DFT results

r²SCAN run on CaPdAu6 in P4/mmm finished: field gradient Vzz (Pd) = 0.42 ×10²¹ V/m²
r²SCAN+SOC run on HgCd4Te5 in R3m, holes (remark: The undoped crystal's own electrons and holes change the coefficient by 10 μV/K or more up to 10¹⁸ per cm³ at 600 K and up to 10¹⁹ at 900 K, and the second set's often at heavier doping and lower temperature too. Those values, of which some even have their sign reversed, hang on the gap, and on giving electrons and holes the same relaxation time. r2SCAN usually makes a gap too narrow. HSE06 gives these bands a gap of 0.75 eV) finished: Seebeck coefficient at 300 K (doping 1e+21 per cm³) = 27 μV/K
r²SCAN run on AuCu₃Ge₄La₂ in P4̄m2 finished: field gradient Vzz (Au) = -6.04 ×10²¹ V/m², field gradient's asymmetry (Au) = 0.00
r²SCAN run on BiHOSm₂ in I4̄m2 finished: energy above hull = 9 meV/atom, formation energy with spin-orbit coupling = -1.898 eV/atom